Relaxed structures from a DFT study of interstitial O at the coincidence interface of C54 TiSi2(001) with N-terminated wurtzite AlN(000-1)

They can include metastable forms and reference structures, such as a clean host or a free molecule. Learned potentials proposed many of the starting structures, and made any amorphous part.

A periodic cell (Al36N36OSi54Ti27), relaxed in r2SCAN with the first 30 atoms held:
154
Lattice="9.5153 0 0 4.7153 8.2648 0 1.3035 1.5472 25.1302" pbc="T T T"
N 5.257 5.02 20.749
N 11.582 5.033 20.733
N 3.676 2.253 20.753
N 8.428 5.037 20.828
N 9.986 7.765 20.846
N 6.824 7.767 20.883
N 6.841 2.275 20.965
N 10.032 2.282 20.958
N 13.161 7.754 20.977
Al 5.184 3.232 21.401
Al 11.701 3.245 21.384
Al 13.188 5.826 21.388
Al 6.824 5.908 21.403
Al 10.04 5.924 21.361
Al 8.422 8.72 21.412
Al 8.44 3.239 21.493
Al 11.546 8.679 21.51
Al 14.779 8.69 21.547
Si 3.765 4.089 23.588
Si 6.241 5.48 23.874
Si 10.752 5.456 23.879
Si 8.463 9.466 23.87
Ti 6.246 2.646 23.952
Ti 10.914 2.659 24.007
Si 8.569 3.918 23.984
Ti 8.534 6.824 24.014
Ti 13.298 6.858 23.999
Si 6.066 8.249 24.015
Si 11.073 8.272 23.987
Si 13.356 9.537 24.123
Ti 10.84 3.213 0.838
Si 1.393 0.483 0.947
Si 3.642 1.825 0.881
Ti 6.076 3.226 0.943
Si 3.734 4.613 0.938
Ti 8.427 7.348 0.933
Si 6.098 0.475 0.987
Si 8.447 1.821 0.993
Si 8.495 4.617 0.956
Si 6.015 5.963 0.975
Si 10.793 5.952 0.985
Ti 13.2 7.346 1.084
Si 3.725 0.509 3.066
Si 8.476 0.504 3.134
Si 6.025 1.841 3.084
Si 1.269 1.851 3.059
Ti 3.68 3.213 3.064
Ti 8.428 3.238 3.098
Si 6.083 4.622 3.098
Si 10.85 4.582 3.063
Si 3.638 5.922 3.128
Si 8.379 5.979 3.088
Ti 6.028 7.37 3.098
Ti 10.798 7.351 3.102
Ti 2.503 1.196 5.218
Ti 7.255 1.207 5.213
Si 4.912 2.597 5.2
Si 9.668 2.569 5.212
Si 2.458 3.9 5.209
Si 7.218 3.934 5.223
Ti 4.87 5.316 5.242
Ti 9.62 5.314 5.19
Si 7.269 6.729 5.227
Si 12.024 6.709 5.205
Si 4.82 8.063 5.236
Si 9.57 8.068 5.205
Ti 4.803 1.217 7.316
Si 9.59 3.949 7.316
Ti 12.016 5.33 7.314
Si 9.572 6.715 7.318
Si 11.962 8.073 7.304
Ti 9.631 1.18 7.376
Si 2.524 2.628 7.378
Si 7.234 2.575 7.363
Si 4.788 3.884 7.365
Ti 7.202 5.34 7.359
Si 4.885 6.738 7.366
Si 7.184 8.079 7.393
Si 10.797 6.051 9.323
Si 10.719 8.832 9.302
Si 8.457 4.687 9.405
Si 8.327 1.787 9.451
Ti 10.687 3.239 9.493
Si 3.777 4.724 9.516
Si 6.025 6.118 9.55
Ti 13.159 7.383 9.512
Ti 6.102 3.367 9.552
Ti 8.406 7.393 9.574
Si 6.014 8.693 9.605
Si 3.595 2.156 10.078
Ti 8.386 3.184 11.506
O 10.321 3.687 11.506
Ti 9.853 5.68 11.541
Ti 11.676 8.71 11.518
Si 7.276 5.55 11.558
Si 14.204 8.939 11.575
Si 12.578 5.904 11.676
Si 9.053 8.61 11.725
Si 5.48 2.546 11.796
Si 2.456 3.551 11.834
N 6.813 5.886 13.365
N 5.276 8.671 13.357
N 5.291 3.086 13.524
N 3.683 5.912 13.454
N 8.46 8.636 13.47
N 2.202 3.149 13.567
N 8.454 3.127 13.61
N 10.001 5.867 13.631
N 11.644 8.608 13.642
Al 6.84 7.724 13.922
Al 10.047 2.232 14.025
Al 5.258 4.965 13.968
Al 8.418 4.95 14.045
Al 13.229 7.741 14.044
Al 3.728 2.177 14.11
Al 6.931 2.163 14.094
Al 11.604 5.02 14.11
Al 10.071 7.693 14.076
N 10.06 2.213 15.931
N 5.268 4.975 15.886
N 6.835 7.739 15.858
N 13.228 7.737 15.946
N 3.708 2.209 15.978
N 6.876 2.218 15.987
N 8.408 4.981 15.959
N 11.627 4.986 15.985
N 10.014 7.742 15.976
Al 2.109 3.138 16.5
Al 5.304 3.143 16.496
Al 8.457 3.142 16.5
Al 3.703 5.917 16.495
Al 6.842 5.916 16.472
Al 10.001 5.907 16.475
Al 8.419 8.631 16.498
Al 5.272 8.659 16.519
Al 11.616 8.651 16.509
N 5.293 3.161 18.384
N 8.456 3.154 18.426
N 11.607 3.154 18.384
N 6.845 5.937 18.366
N 10.007 5.923 18.368
N 13.202 5.938 18.379
N 8.407 8.655 18.386
N 11.609 8.672 18.436
N 14.765 8.679 18.434
Al 3.692 2.237 18.893
Al 5.269 5.005 18.898
Al 8.432 5.008 18.926
Al 11.6 5.009 18.869
Al 10.005 7.75 18.94
Al 6.867 2.247 18.997
Al 10.041 2.25 19.011
Al 6.833 7.754 18.983
Al 13.186 7.752 19.017

A periodic cell (Al36N36OSi54Ti27), relaxed in r2SCAN with the first 30 atoms held:
154
Lattice="9.5153 0 0 4.7153 8.2648 0 1.3035 1.5472 25.1302" pbc="T T T"
N 5.257 5.02 20.749
N 11.582 5.033 20.733
N 3.676 2.253 20.753
N 8.428 5.037 20.828
N 9.986 7.765 20.846
N 6.824 7.767 20.883
N 6.841 2.275 20.965
N 10.032 2.282 20.958
N 13.161 7.754 20.977
Al 5.184 3.232 21.401
Al 11.701 3.245 21.384
Al 13.188 5.826 21.388
Al 6.824 5.908 21.403
Al 10.04 5.924 21.361
Al 8.422 8.72 21.412
Al 8.44 3.239 21.493
Al 11.546 8.679 21.51
Al 14.779 8.69 21.547
Si 3.765 4.089 23.588
Si 6.241 5.48 23.874
Si 10.752 5.456 23.879
Si 8.463 9.466 23.87
Ti 6.246 2.646 23.952
Ti 10.914 2.659 24.007
Si 8.569 3.918 23.984
Ti 8.534 6.824 24.014
Ti 13.298 6.858 23.999
Si 6.066 8.249 24.015
Si 11.073 8.272 23.987
Si 13.356 9.537 24.123
Ti 10.841 3.181 0.836
Si 1.395 0.45 0.945
Si 3.645 1.79 0.887
Ti 6.074 3.191 0.942
Si 3.734 4.578 0.934
Ti 8.424 7.312 0.934
Si 6.098 0.444 0.988
Si 8.445 1.787 0.997
Si 8.493 4.579 0.956
Si 6.013 5.929 0.978
Si 10.791 5.919 0.984
Ti 13.198 7.311 1.082
Si 3.762 0.465 3.06
Si 8.516 0.46 3.134
Si 1.301 1.808 3.061
Si 6.057 1.798 3.087
Ti 3.718 3.172 3.063
Ti 8.461 3.196 3.105
Si 10.878 4.542 3.059
Si 6.12 4.577 3.1
Si 3.682 5.879 3.125
Si 8.418 5.932 3.093
Ti 6.065 7.324 3.097
Ti 10.836 7.307 3.1
Ti 2.537 1.116 5.21
Ti 7.292 1.133 5.208
Si 4.94 2.54 5.206
Si 9.696 2.499 5.218
Si 2.484 3.845 5.188
Si 7.242 3.87 5.231
Ti 4.897 5.245 5.243
Ti 9.654 5.236 5.207
Si 7.299 6.642 5.231
Si 12.053 6.615 5.201
Si 4.86 7.981 5.242
Si 9.598 7.982 5.188
Ti 4.854 1.117 7.283
Si 2.562 2.55 7.326
Ti 12.096 5.219 7.335
Si 9.661 6.643 7.332
Si 12.075 7.96 7.267
Ti 9.691 1.105 7.376
Si 7.287 2.488 7.354
Si 4.859 3.826 7.389
Si 9.656 3.87 7.357
Ti 7.262 5.262 7.39
Si 4.927 6.649 7.398
Si 7.209 7.969 7.367
Si 10.917 8.764 9.185
Si 10.902 5.866 9.34
Si 3.569 1.814 9.441
Si 8.39 1.785 9.466
Ti 6.186 3.32 9.549
Si 8.582 4.632 9.476
Si 6.069 6.065 9.549
Ti 10.762 3.075 9.551
Ti 8.526 7.343 9.6
Ti 13.171 7.336 9.57
Si 6.068 8.574 9.595
Si 3.78 4.393 9.772
O 9.738 7.746 11.425
Ti 11.699 8.882 11.482
Si 9.571 0.801 11.568
Ti 8.434 3.178 11.571
Si 7.259 5.506 11.571
Ti 9.843 5.734 11.557
Si 4.056 0.816 11.736
Si 12.62 5.874 11.689
Si 5.459 2.752 11.811
Si 11.528 3.686 11.788
N 6.787 5.933 13.373
N 5.239 8.714 13.375
N 3.644 5.943 13.456
N 8.372 8.761 13.457
N 2.097 3.232 13.555
N 5.262 3.193 13.563
N 8.437 3.163 13.628
N 11.57 8.659 13.575
N 9.958 5.948 13.654
Al 6.792 7.772 13.93
Al 5.233 5.041 14.004
Al 8.393 4.999 14.041
Al 13.167 7.792 14.013
Al 6.881 2.215 14.082
Al 3.659 2.31 14.1
Al 10.014 2.26 14.054
Al 11.545 5.075 14.106
Al 9.994 7.769 14.059
N 5.24 5.031 15.909
N 6.808 7.779 15.86
N 13.184 7.781 15.923
N 10.031 2.248 15.95
N 3.667 2.272 15.967
N 6.845 2.255 15.977
N 8.381 5.017 15.958
N 11.595 5.033 15.987
N 9.973 7.801 15.96
Al 5.275 3.188 16.492
Al 8.427 3.178 16.501
Al 11.589 3.187 16.511
Al 6.823 5.956 16.481
Al 9.97 5.954 16.465
Al 13.184 5.962 16.497
Al 5.237 8.69 16.519
Al 8.384 8.688 16.493
Al 11.581 8.693 16.509
N 5.276 3.184 18.38
N 8.437 3.176 18.425
N 11.589 3.181 18.39
N 6.832 5.962 18.371
N 9.99 5.953 18.362
N 13.184 5.966 18.381
N 8.389 8.684 18.381
N 11.591 8.695 18.433
N 14.746 8.698 18.433
Al 3.677 2.262 18.895
Al 5.255 5.028 18.896
Al 8.419 5.029 18.927
Al 11.584 5.035 18.87
Al 9.987 7.774 18.941
Al 6.851 2.268 18.998
Al 10.024 2.269 19.011
Al 6.818 7.776 18.984
Al 13.169 7.773 19.022

A periodic cell (Al36N36OSi54Ti27), relaxed in r2SCAN with the first 30 atoms held:
154
Lattice="9.5153 0 0 4.7153 8.2648 0 1.3035 1.5472 25.1302" pbc="T T T"
N 5.257 5.02 20.749
N 11.582 5.033 20.733
N 3.676 2.253 20.753
N 8.428 5.037 20.828
N 9.986 7.765 20.846
N 6.824 7.767 20.883
N 6.841 2.275 20.965
N 10.032 2.282 20.958
N 13.161 7.754 20.977
Al 5.184 3.232 21.401
Al 11.701 3.245 21.384
Al 13.188 5.826 21.388
Al 6.824 5.908 21.403
Al 10.04 5.924 21.361
Al 8.422 8.72 21.412
Al 8.44 3.239 21.493
Al 11.546 8.679 21.51
Al 14.779 8.69 21.547
Si 3.765 4.089 23.588
Si 6.241 5.48 23.874
Si 10.752 5.456 23.879
Si 8.463 9.466 23.87
Ti 6.246 2.646 23.952
Ti 10.914 2.659 24.007
Si 8.569 3.918 23.984
Ti 8.534 6.824 24.014
Ti 13.298 6.858 23.999
Si 6.066 8.249 24.015
Si 11.073 8.272 23.987
Si 13.356 9.537 24.123
Ti 10.832 3.188 0.835
Si 1.386 0.459 0.948
Si 3.634 1.802 0.88
Ti 6.066 3.199 0.942
Si 3.726 4.587 0.938
Ti 8.416 7.321 0.93
Si 6.089 0.45 0.987
Si 8.437 1.798 0.994
Si 8.485 4.588 0.957
Si 6.006 5.936 0.975
Si 10.782 5.925 0.982
Ti 13.191 7.32 1.084
Si 3.715 0.479 3.056
Si 8.473 0.473 3.136
Si 1.262 1.819 3.059
Si 6.025 1.808 3.085
Ti 3.677 3.182 3.064
Ti 8.426 3.205 3.104
Si 6.079 4.586 3.098
Si 10.85 4.55 3.058
Si 3.631 5.892 3.125
Si 8.378 5.947 3.086
Ti 6.024 7.336 3.095
Ti 10.796 7.318 3.099
Ti 2.493 1.138 5.209
Ti 7.246 1.15 5.218
Si 4.9 2.544 5.197
Si 9.663 2.513 5.219
Si 2.443 3.848 5.204
Si 7.205 3.885 5.227
Ti 4.854 5.266 5.236
Ti 9.607 5.251 5.186
Si 7.248 6.667 5.225
Si 12.011 6.657 5.207
Si 4.809 8.007 5.239
Si 9.556 8.028 5.177
Ti 4.799 1.157 7.316
Si 4.813 3.834 7.342
Si 9.609 3.9 7.347
Ti 12.044 5.26 7.31
Si 9.535 6.685 7.256
Si 11.946 8.011 7.321
Ti 9.631 1.124 7.39
Si 7.237 2.514 7.357
Si 2.525 2.55 7.378
Ti 7.199 5.281 7.377
Si 4.883 6.683 7.366
Si 7.165 8.008 7.377
Si 10.669 5.883 9.197
Si 10.706 8.795 9.319
Si 8.312 1.754 9.47
Ti 6.132 3.315 9.531
Si 3.802 4.528 9.503
Si 8.496 4.595 9.469
Ti 13.08 7.323 9.545
Ti 10.707 3.078 9.552
Si 6.017 6.083 9.578
Ti 8.43 7.318 9.559
Si 6.031 8.593 9.565
Si 3.595 1.934 9.705
O 11.991 6.895 11.351
Ti 9.909 5.782 11.511
Ti 11.767 8.89 11.517
Si 9.653 0.919 11.572
Ti 8.419 3.193 11.584
Si 7.325 5.597 11.561
Si 9.019 8.773 11.674
Si 5.458 2.644 11.792
Si 11.371 3.606 11.835
Si 12.8 5.505 11.758
N 6.831 5.922 13.373
N 5.281 8.697 13.368
N 8.449 8.7 13.438
N 5.263 3.13 13.542
N 3.717 5.866 13.46
N 2.083 3.159 13.581
N 8.453 3.173 13.639
N 10.029 5.971 13.617
N 11.652 8.658 13.621
Al 6.848 7.76 13.921
Al 5.303 4.979 14.012
Al 8.454 5.014 14.022
Al 13.224 7.751 14.014
Al 3.671 2.238 14.073
Al 6.908 2.208 14.091
Al 10.005 2.228 14.082
Al 11.567 5.023 14.108
Al 10.063 7.775 14.081
N 5.28 5 15.91
N 8.422 5.016 15.947
N 13.223 7.746 15.923
N 6.838 7.765 15.858
N 3.685 2.245 15.955
N 6.868 2.246 15.985
N 10.038 2.225 15.969
N 11.622 5.009 15.982
N 10.011 7.787 15.976
Al 2.093 3.16 16.506
Al 5.291 3.161 16.494
Al 8.446 3.175 16.504
Al 3.701 5.933 16.496
Al 6.856 5.942 16.477
Al 10.003 5.944 16.474
Al 5.265 8.667 16.525
Al 8.412 8.67 16.495
Al 11.619 8.679 16.506
N 5.286 3.171 18.382
N 8.449 3.173 18.428
N 11.603 3.169 18.387
N 10.008 5.943 18.366
N 6.848 5.951 18.369
N 13.2 5.951 18.379
N 8.405 8.674 18.383
N 11.612 8.687 18.433
N 14.761 8.685 18.437
Al 3.687 2.251 18.897
Al 5.27 5.016 18.896
Al 8.433 5.023 18.93
Al 11.598 5.022 18.871
Al 10.004 7.767 18.94
Al 6.864 2.26 18.998
Al 10.035 2.26 19.008
Al 6.833 7.766 18.985
Al 13.184 7.761 19.023

A periodic cell (Al36N36OSi54Ti27), relaxed in r2SCAN with the first 30 atoms held:
154
Lattice="9.5153 0 0 4.7153 8.2648 0 1.3035 1.5472 25.1302" pbc="T T T"
N 5.257 5.02 20.749
N 11.582 5.033 20.733
N 3.676 2.253 20.753
N 8.428 5.037 20.828
N 9.986 7.765 20.846
N 6.824 7.767 20.883
N 6.841 2.275 20.965
N 10.032 2.282 20.958
N 13.161 7.754 20.977
Al 5.184 3.232 21.401
Al 11.701 3.245 21.384
Al 13.188 5.826 21.388
Al 6.824 5.908 21.403
Al 10.04 5.924 21.361
Al 8.422 8.72 21.412
Al 8.44 3.239 21.493
Al 11.546 8.679 21.51
Al 14.779 8.69 21.547
Si 3.765 4.089 23.588
Si 6.241 5.48 23.874
Si 10.752 5.456 23.879
Si 8.463 9.466 23.87
Ti 6.246 2.646 23.952
Ti 10.914 2.659 24.007
Si 8.569 3.918 23.984
Ti 8.534 6.824 24.014
Ti 13.298 6.858 23.999
Si 6.066 8.249 24.015
Si 11.073 8.272 23.987
Si 13.356 9.537 24.123
Ti 10.851 3.213 0.84
Si 1.406 0.483 0.946
Si 3.656 1.825 0.89
Ti 6.088 3.225 0.942
Si 3.745 4.611 0.938
Ti 8.436 7.348 0.935
Si 6.111 0.475 0.989
Si 8.457 1.823 0.994
Si 8.505 4.616 0.956
Si 6.024 5.963 0.977
Si 10.801 5.954 0.989
Ti 13.21 7.346 1.082
Si 3.766 0.507 3.07
Si 8.515 0.5 3.129
Si 6.057 1.841 3.089
Si 1.307 1.851 3.064
Ti 3.719 3.215 3.073
Ti 8.468 3.235 3.103
Si 6.126 4.618 3.094
Si 10.887 4.581 3.066
Si 3.676 5.926 3.127
Si 8.421 5.977 3.095
Ti 6.071 7.366 3.097
Ti 10.835 7.351 3.11
Ti 2.548 1.189 5.217
Ti 7.302 1.207 5.205
Si 4.958 2.599 5.216
Si 9.712 2.568 5.22
Si 2.498 3.908 5.223
Si 7.262 3.935 5.232
Ti 4.914 5.303 5.229
Ti 9.664 5.309 5.204
Si 7.309 6.711 5.231
Si 12.07 6.692 5.212
Si 4.869 8.055 5.226
Si 9.611 8.061 5.217
Ti 4.856 1.215 7.341
Si 9.669 3.953 7.344
Si 4.952 6.713 7.322
Si 9.661 6.703 7.34
Si 12.009 8.08 7.269
Ti 9.701 1.168 7.373
Si 2.61 2.618 7.364
Si 7.293 2.573 7.358
Si 4.855 3.903 7.393
Ti 7.283 5.331 7.382
Ti 12.097 5.32 7.365
Si 7.25 8.061 7.392
Si 10.814 8.815 9.293
Si 10.893 6.024 9.399
Ti 13.213 7.433 9.387
Si 8.419 1.835 9.451
Ti 10.815 3.229 9.482
Si 8.593 4.665 9.48
Si 6.066 6.128 9.519
Ti 6.198 3.388 9.551
Ti 8.484 7.358 9.568
Si 6.098 8.683 9.607
Si 3.597 1.925 9.75
Si 3.832 4.692 9.689
Si 7.288 5.528 11.548
O 13.328 7.535 11.5
Ti 11.743 8.843 11.5
Ti 8.456 3.154 11.58
Ti 9.892 5.73 11.591
Si 9.673 0.763 11.66
Si 12.543 5.882 11.7
Si 9.074 8.723 11.686
Si 5.521 2.606 11.773
Si 11.239 3.563 11.839
N 6.783 5.898 13.356
N 5.274 8.676 13.419
N 8.447 8.68 13.43
N 5.237 3.119 13.491
N 3.62 5.855 13.454
N 2.082 3.143 13.555
N 11.635 8.617 13.629
N 8.429 3.14 13.652
N 9.951 5.934 13.675
Al 6.845 7.731 13.928
Al 5.225 4.975 13.963
Al 8.389 4.974 14.044
Al 13.199 7.713 14.038
Al 3.662 2.221 14.057
Al 6.886 2.174 14.075
Al 9.993 2.219 14.09
Al 11.531 5.012 14.093
Al 10.046 7.745 14.09
N 3.67 2.232 15.942
N 5.246 4.987 15.883
N 6.827 7.748 15.86
N 13.206 7.734 15.94
N 6.842 2.229 15.976
N 10.025 2.214 15.974
N 8.383 4.991 15.963
N 11.595 4.988 15.98
N 9.993 7.772 15.985
Al 2.08 3.149 16.506
Al 5.271 3.153 16.484
Al 8.422 3.154 16.502
Al 3.674 5.914 16.489
Al 6.822 5.924 16.474
Al 9.976 5.923 16.463
Al 5.252 8.654 16.525
Al 8.398 8.658 16.494
Al 11.599 8.665 16.508
N 5.275 3.166 18.377
N 8.437 3.161 18.429
N 11.594 3.16 18.389
N 6.83 5.943 18.369
N 9.994 5.933 18.364
N 13.187 5.941 18.377
N 8.394 8.668 18.384
N 11.6 8.68 18.436
N 14.752 8.677 18.439
Al 3.679 2.245 18.896
Al 5.256 5.01 18.895
Al 8.42 5.015 18.923
Al 11.586 5.015 18.867
Al 9.994 7.758 18.936
Al 6.852 2.253 18.995
Al 10.026 2.253 19.006
Al 6.823 7.759 18.983
Al 13.174 7.753 19.017

A periodic cell (Al36N36OSi54Ti27), relaxed in r2SCAN with the first 30 atoms held:
154
Lattice="9.5153 0 0 4.7153 8.2648 0 1.3035 1.5472 25.1302" pbc="T T T"
N 5.257 5.02 20.749
N 11.582 5.033 20.733
N 3.676 2.253 20.753
N 8.428 5.037 20.828
N 9.986 7.765 20.846
N 6.824 7.767 20.883
N 6.841 2.275 20.965
N 10.032 2.282 20.958
N 13.161 7.754 20.977
Al 5.184 3.232 21.401
Al 11.701 3.245 21.384
Al 13.188 5.826 21.388
Al 6.824 5.908 21.403
Al 10.04 5.924 21.361
Al 8.422 8.72 21.412
Al 8.44 3.239 21.493
Al 11.546 8.679 21.51
Al 14.779 8.69 21.547
Si 3.765 4.089 23.588
Si 6.241 5.48 23.874
Si 10.752 5.456 23.879
Si 8.463 9.466 23.87
Ti 6.246 2.646 23.952
Ti 10.914 2.659 24.007
Si 8.569 3.918 23.984
Ti 8.534 6.824 24.014
Ti 13.298 6.858 23.999
Si 6.066 8.249 24.015
Si 11.073 8.272 23.987
Si 13.356 9.537 24.123
Ti 10.82 3.156 0.835
Si 1.376 0.425 0.947
Si 3.625 1.768 0.882
Ti 6.055 3.163 0.947
Si 3.713 4.553 0.939
Ti 8.403 7.287 0.93
Si 6.078 0.414 0.992
Si 8.426 1.758 0.995
Si 8.471 4.552 0.954
Si 5.994 5.902 0.976
Si 10.77 5.895 0.983
Ti 13.178 7.284 1.086
Si 3.718 0.432 3.059
Si 8.47 0.429 3.141
Si 1.254 1.777 3.054
Si 6.018 1.765 3.092
Ti 3.676 3.138 3.069
Ti 8.42 3.166 3.101
Si 6.072 4.543 3.103
Si 10.848 4.507 3.059
Si 3.628 5.85 3.134
Si 8.377 5.906 3.081
Ti 6.017 7.295 3.096
Ti 10.795 7.275 3.107
Ti 2.475 1.078 5.199
Ti 7.234 1.074 5.223
Si 9.641 2.446 5.22
Si 4.884 2.473 5.223
Si 2.426 3.784 5.208
Si 7.191 3.812 5.228
Ti 4.841 5.194 5.246
Ti 9.597 5.176 5.182
Si 7.237 6.594 5.21
Si 11.996 6.58 5.233
Si 4.796 7.938 5.245
Si 9.537 7.947 5.189
Ti 4.797 1.058 7.345
Si 9.597 3.812 7.349
Si 9.605 6.563 7.255
Si 7.135 7.942 7.306
Si 11.954 7.942 7.346
Ti 9.607 1.058 7.384
Si 7.228 2.434 7.352
Si 2.522 2.473 7.388
Si 4.77 3.754 7.363
Ti 7.188 5.217 7.367
Ti 12.039 5.161 7.353
Si 4.84 6.596 7.406
Si 10.791 5.838 9.301
Si 8.469 4.556 9.447
Ti 8.392 7.228 9.372
Si 10.711 8.628 9.375
Si 8.292 1.722 9.485
Ti 6.071 3.171 9.475
Si 6.025 8.53 9.528
Ti 10.687 3.02 9.558
Si 5.995 5.966 9.593
Ti 13.118 7.295 9.574
Si 3.55 1.677 9.659
Si 3.765 4.443 9.795
Ti 9.862 5.842 11.514
O 8.236 7.123 11.463
Si 9.607 0.85 11.551
Ti 8.41 3.217 11.575
Ti 11.703 8.897 11.581
Si 7.231 5.645 11.657
Si 12.549 5.949 11.704
Si 9.074 8.739 11.701
Si 5.642 2.76 11.824
Si 11.394 3.77 11.772
N 3.647 5.965 13.449
N 6.796 5.958 13.411
N 5.293 8.736 13.361
N 8.461 8.781 13.448
N 2.121 3.25 13.498
N 5.268 3.216 13.53
N 8.475 3.206 13.643
N 9.971 6 13.665
N 11.663 8.691 13.656
Al 6.861 7.818 13.931
Al 10.043 2.282 14.043
Al 5.232 5.056 14.002
Al 13.238 7.805 14.037
Al 3.683 2.311 14.053
Al 6.924 2.251 14.089
Al 8.432 5.029 14.061
Al 11.551 5.097 14.097
Al 10.062 7.814 14.079
N 3.686 2.291 15.939
N 10.056 2.264 15.944
N 5.256 5.045 15.906
N 6.841 7.801 15.861
N 13.228 7.79 15.943
N 6.866 2.285 15.983
N 8.404 5.039 15.972
N 11.613 5.044 15.98
N 10.01 7.823 15.982
Al 5.288 3.202 16.487
Al 8.452 3.198 16.5
Al 11.613 3.2 16.504
Al 3.687 5.972 16.501
Al 6.84 5.975 16.478
Al 9.993 5.976 16.468
Al 5.272 8.708 16.523
Al 8.415 8.71 16.488
Al 11.616 8.714 16.503
N 5.285 3.192 18.378
N 8.452 3.186 18.426
N 11.603 3.189 18.386
N 6.841 5.971 18.372
N 10.004 5.962 18.366
N 13.194 5.972 18.384
N 8.403 8.697 18.38
N 11.61 8.708 18.434
N 14.763 8.709 18.437
Al 3.687 2.27 18.895
Al 5.264 5.035 18.895
Al 8.43 5.039 18.923
Al 11.594 5.041 18.87
Al 10.002 7.785 18.935
Al 6.863 2.277 18.993
Al 10.037 2.279 19.009
Al 6.832 7.785 18.983
Al 13.182 7.782 19.019

A periodic cell (Al36N36OSi54Ti27), relaxed in r2SCAN with the first 30 atoms held:
154
Lattice="9.5153 0 0 4.7153 8.2648 0 1.3035 1.5472 25.1302" pbc="T T T"
N 5.257 5.02 20.749
N 11.582 5.033 20.733
N 3.676 2.253 20.753
N 8.428 5.037 20.828
N 9.986 7.765 20.846
N 6.824 7.767 20.883
N 6.841 2.275 20.965
N 10.032 2.282 20.958
N 13.161 7.754 20.977
Al 5.184 3.232 21.401
Al 11.701 3.245 21.384
Al 13.188 5.826 21.388
Al 6.824 5.908 21.403
Al 10.04 5.924 21.361
Al 8.422 8.72 21.412
Al 8.44 3.239 21.493
Al 11.546 8.679 21.51
Al 14.779 8.69 21.547
Si 3.765 4.089 23.588
Si 6.241 5.48 23.874
Si 10.752 5.456 23.879
Si 8.463 9.466 23.87
Ti 6.246 2.646 23.952
Ti 10.914 2.659 24.007
Si 8.569 3.918 23.984
Ti 8.534 6.824 24.014
Ti 13.298 6.858 23.999
Si 6.066 8.249 24.015
Si 11.073 8.272 23.987
Si 13.356 9.537 24.123
Ti 10.837 3.204 0.839
Si 1.392 0.472 0.948
Si 3.638 1.816 0.887
Ti 6.073 3.213 0.946
Si 3.729 4.6 0.942
Ti 8.422 7.338 0.936
Si 6.098 0.462 0.991
Si 8.443 1.812 0.994
Si 8.492 4.606 0.957
Si 10.786 5.944 0.989
Si 6.01 5.952 0.976
Ti 13.196 7.333 1.086
Si 3.725 0.495 3.074
Si 8.472 0.49 3.134
Si 1.268 1.839 3.059
Si 6.019 1.827 3.092
Ti 3.68 3.198 3.077
Ti 8.425 3.224 3.101
Si 6.082 4.606 3.1
Si 10.848 4.567 3.067
Si 3.637 5.91 3.129
Si 8.377 5.963 3.09
Ti 10.793 7.341 3.117
Ti 6.027 7.356 3.099
Ti 2.501 1.176 5.22
Ti 7.253 1.185 5.216
Si 9.665 2.543 5.207
Si 4.912 2.565 5.227
Si 2.447 3.877 5.221
Si 7.21 3.917 5.226
Ti 4.862 5.287 5.239
Ti 9.617 5.294 5.195
Si 7.263 6.705 5.225
Si 12.017 6.672 5.212
Si 4.815 8.045 5.234
Si 9.563 8.057 5.235
Si 9.585 3.933 7.31
Ti 12.052 5.296 7.333
Si 4.903 6.711 7.347
Si 9.604 6.682 7.331
Si 11.984 8.045 7.291
Ti 4.792 1.207 7.406
Ti 9.639 1.161 7.388
Si 2.514 2.595 7.378
Si 7.236 2.556 7.357
Si 4.785 3.865 7.375
Ti 7.216 5.322 7.367
Si 7.191 8.052 7.369
Si 10.834 5.91 9.33
Si 10.826 8.709 9.312
Si 8.302 1.782 9.461
Ti 10.616 3.094 9.468
Ti 6.139 3.382 9.536
Si 8.515 4.669 9.452
Ti 8.412 7.373 9.54
Ti 13.172 7.425 9.492
Si 4.031 4.929 9.61
Si 6.086 6.134 9.564
Si 6.018 8.582 9.559
Si 3.952 1.869 9.964
O 2.669 2.793 10.741
Ti 8.447 3.175 11.545
Ti 9.886 5.812 11.543
Si 9.604 0.817 11.584
Si 7.322 5.572 11.57
Ti 11.77 8.718 11.559
Si 12.533 5.963 11.668
Si 9.161 8.535 11.737
Si 5.65 2.519 11.784
Si 11.308 3.691 11.861
N 3.668 5.896 13.428
N 6.818 5.896 13.359
N 5.298 8.671 13.372
N 8.468 8.665 13.444
N 5.26 3.099 13.461
N 2.112 3.175 13.517
N 8.456 3.146 13.634
N 10.002 5.904 13.681
N 11.686 8.61 13.683
Al 5.253 4.967 13.938
Al 6.859 7.735 13.92
Al 3.688 2.214 14.041
Al 8.432 4.97 14.045
Al 13.255 7.727 14.046
Al 6.927 2.17 14.079
Al 10.018 2.218 14.052
Al 11.593 5.043 14.123
Al 10.09 7.724 14.085
N 3.688 2.231 15.926
N 10.051 2.215 15.948
N 5.267 4.981 15.865
N 6.844 7.746 15.855
N 6.865 2.232 15.976
N 8.406 4.99 15.963
N 11.63 4.99 15.991
N 13.242 7.731 15.951
N 10.015 7.764 15.984
Al 2.101 3.144 16.503
Al 5.29 3.151 16.477
Al 8.447 3.152 16.498
Al 3.708 5.917 16.498
Al 6.841 5.921 16.465
Al 9.997 5.921 16.466
Al 5.278 8.659 16.524
Al 8.419 8.653 16.483
Al 11.623 8.662 16.496
N 5.285 3.164 18.372
N 8.452 3.159 18.425
N 11.606 3.158 18.384
N 6.841 5.941 18.363
N 10.006 5.93 18.365
N 13.203 5.939 18.381
N 8.406 8.668 18.377
N 11.613 8.678 18.431
N 14.767 8.681 18.438
Al 3.689 2.243 18.895
Al 5.269 5.007 18.897
Al 8.431 5.013 18.922
Al 11.598 5.014 18.867
Al 10.005 7.758 18.932
Al 6.863 2.251 18.991
Al 10.037 2.253 19.008
Al 6.835 7.759 18.981
Al 13.186 7.755 19.015
